{"compound": "NbS2Te2W", "space_group": "Cm", "system": "atomically thin sheet, layer count 1", "method": "TM", "calculated band gap [eV]": 0.0}
{"compound": "Ag4AlCu3", "space_group": "R3m", "method": "SevenNet-0 (machine-learned potential)", "bulk modulus [GPa]": 98}